We ran HSE06-D3(BJ)//r²SCAN+rVV10 on the reaction Hf(OiPr)2* + 2 F* → Hf vacancy + HfF2(OiPr)2(g) at a top Hf atom (originally bonded to 6 F) on HfF4(100) (1.52 nm² cell) (remark: not checked against measurements; a state may be metastable) and found that its energy required for desorption of the etch product is 3.99 eV.
When the surface dissociation step Co(CH2CHCH2)* + * → Co(CH2CHCH)* + H* on Co/Si-terminated CoSi2(110) is calculated with harmonic transition-state theory on optB88-vdW//rev-vdW-DF2 (remark: the same calculation in rev-vdW-DF2 missed its lab check on barriers; the surface itself rearranges), the log10(k_1/s⁻¹), forward step, T = 200 °C is 5.6, the log10(k_1/s⁻¹), forward step, T = 300 °C is 6.8, the log10(k_1/s⁻¹), forward step, T = 400 °C is 7.7 and the log10 k_b (s⁻¹ per site, unit coverages) at 300 °C is 8.0.
We ran HSE06 (partly with r²SCAN force constants) + T-matrix and Boltzmann transport on W on Ga's site in zinc-blende GaAs (F-43m) (neutral, 1 unpaired electron, 1e20 defects/cm³, 300 K, relaxation-time approximation) (remark: the same calculation in r2SCAN missed its lab check; leaves out scattering by the defect's spin or reorientation; from a small supercell, whose images affect the defect strongly; the force constants are rough) and found that its frequency below which phonons carry 50% of the heat is 1.5 THz and its phonon MFP Λ at κ_cum/κ_L = 50% is 170 nm.
When CHOH adsorbed on Mo(321) precovered with 3.0 (CH3)3CN per nm² (1.67 nm² cell) is calculated with optB88-vdW//rev-vdW-DF2 (remark: the same calculation in rev-vdW-DF2 missed its lab check on clean surfaces; the layer rearranges into a lower form than its reference; the search may have missed a lower arrangement of the layer), the formation energy (gas-phase references: CH4, H2O, H2) is 1.23 eV.
When Br substituting for O (BrO) in β-Ga2O3 (C2/m, no. 12) (threefold (two octahedral Ga neighbors) O site, charge +1, no free-carrier scattering, averaged over directions) is calculated with PBEsol (partly with r²SCAN force constants) + T-matrix and Boltzmann transport (remark: the same calculation in r2SCAN missed its lab check on dopants that give free carriers; the defect's scattering is probably a little low), the κ_lat(300 K) at a defect concentration of 1×10¹⁷ cm⁻³ is 17.0 W/m·K, the phononic thermal conductivity at room temperature with 1 × 10¹⁸ defects per cubic centimeter is 16.9 W/m·K, the κ_L at room temperature with 1 × 10¹⁹ defects/cm³ is 16.5 W/m·K, the 300 K lattice thermal conductivity at a defect density of 1E20 cm-3 is 13.8 W/m·K and the 300 K lattice thermal conductivity at a defect density of 1E21 cm-3 is 7.85 W/m·K.
We ran HSE06 on a defect pair of In substituting for Hf and Al substituting for Hf (InHf–AlHf) in m-HfO2 (charge -1, spin 1/2, about C1 symmetry, nucleus: O with 3 Hf at 2.10 to 2.14 Å and 1 O at 2.15 Å, 2.15 Å from the atom with the most spin) (remark: this charge is never the stable one) and found that its PAW-sphere p spin population of the atom is 0.320 electrons.
We ran HSE06 ΔSCF on r²SCAN geometries on an In atom (neighbours O at 2.05, 2.07, 2.13, 2.16 and 2.17 Å; nearest metal Ga at 3.07 Å) in amorphous In-Ga-Zn oxide (In:Ga:Zn = 1:3:6) (defect-free, quenched sample 8) (remark: not checked against measurements; a learned potential made the glass) and found that its In 3d XPS binding energy shift vs. the mean over In atoms in the defect-free film is -0.30 eV.
When an O vacancy with added F near the interface of amorphous Al2O3 on amorphous SiO2 (0.5 Å into the amorphous Al2O3 from interface 2) is calculated with HISS (remark: one site in one model; not checked against measurements), the E_b(F) at constant q = 0 (vs. free F atom, E_b > 0 means bound) is 5.07 eV and the E_b(F) at E_F = E_C of a-Al2O3 (vs. free F atom, E_b > 0 means bound) is 6.85 eV.
We ran rev-vdW-DF2 on SiH2Cl2 adsorbed on Co/Si-terminated CoSi(100) precovered with 1.9 (EtCp) per nm² (1.56 nm² cell) (remark: this method missed its lab check on clean surfaces; it may split as it lands) and found that its adsorption energy (negative values indicate binding) is -1.78 eV.
When a defect pair of a Mg vacancy and Ga substituting for Mg (VMg–GaMg) in cubic MgO (Fm-3m, no. 225) (charge -1) is calculated with r2SCAN (remark: such values missed their lab check, which had only other elements), the Mg 2p binding-energy shift from the defect-free crystal in the initial-state approximation (average of 4 atoms 3.8 Å from the defect center) is -0.53 eV, the initial-state shift in Mg 2p core-electron binding energy (ΔCEBE) from its perfect-crystal value, for a single atom 4.3 Å from the defect center is -0.52 eV, the Mg 2p binding-energy shift from the defect-free crystal in the initial-state approximation (average of 2 atoms 4.5 Å from the defect center) is -0.65 eV and the Mg 2p binding-energy shift from the defect-free crystal in the initial-state approximation (average of 2 atoms 5.3 Å from the defect center) is -0.65 eV.
When V_As + F near the Al2O3/In0.5Ga0.5As(001) interface with cation termination (2.0 Å into the In0.5Ga0.5As from interface 1, the upper cation-terminated (001) face of In0.5Ga0.5As against Al2O3) is calculated with HISS (remark: one site in one model; a metastable level in HSE06; its depth differs with its charge; the same calculation in HSE06 missed its lab check), the ε(+2/+1) − E_VBM, In0.5Ga0.5As is 0.48 eV and the ε(+1/0) − E_VBM, In0.5Ga0.5As is 0.23 eV.
We ran RPBE on r²SCAN+rVV10 geometries on a metal-ferroelectric-metal stack of (001)-oriented P4mm PbZr0.5Ti0.5O3 and Rh(001) electrodes at zero bias (16 cation planes thick, ending in (Zr,Ti)O2 below and PbO above, ordered alloy, fcc Rh strained to fit the film, single domain, polarized away from the top interface) (remark: the same calculation in HSE06 missed its lab check; the electrode is strained by up to 6.0%; an interface reacted) and found that its n-type SBH (polarization away from the interface) is 1.05 eV, its φ_Bn at the interface where P points from the film into the electrode is 0.62 eV, its p-type Schottky barrier with polarisation pointing away from the interface is 1.44 eV and its φ_Bp at the interface where P points from the film into the electrode is 1.87 eV.
We ran r2SCAN on a defect pair of P substituting for Si and O substituting for C (PSi–OC) in β-SiC (3C polytype, charge +1, C3v symmetry, atom: the defect's P, with 3 C as neighbours) and found that its largest eigenvalue of the on-site force-constant matrix (all other atoms held fixed) is 23.0 eV/Å², its intermediate principal value of the onsite force-constant tensor Φ_ii (all other atoms clamped) is 22.4 eV/Å² and its smallest eigenvalue of the on-site force-constant matrix with all other atoms held fixed is 15.2 eV/Å².
When a single Ta adatom on Re(0001) is calculated with r²SCAN+rVV10 (remark: this method missed its lab check on metal adatoms), the adatom binding energy relative to the free atom (negative = bound) is -7.287 eV.
When the first transition state in the aqueous cleavage of the Al-N bond of AlCl2(H2O)-NHAl(OH)2(H2O) (a cluster model of AlN) by HF (3 further explicit waters, etchant at 1 mol/L, a path on which the metal first binds the new group; at this point: Al-F forms and H transfer) is calculated with B3LYP-D4/C-PCM, the Al–N_LG distance (LG: leaving group) is 1.924 Å, the magnitude of the imaginary frequency ν‡ is 184 cm-1, the length of the forming Al–F bond is 2.313 Å and the angle between the incoming and leaving groups at the reaction center is 79 degrees.
When the reaction Rh(acac)(CO)2* + O* → Rh(CH3C(O)CHC(CH2)O)(CO)2* + OH* on Rh(211) precovered with 7.9 O per nm² (1.78 nm² cell, acac: acetylacetonate) is calculated with RPBE//rev-vdW-DF2 (remark: the barrier may be too high, as the path starts above the reactants' lowest state; the layer rearranges into a higher form than its reference, and a lower one may exist; it binds differently on the clean surface; the clean surface's cell may differ in width), the ΔE_a,app (covered − clean), with gas-phase reference states is 4.36 eV.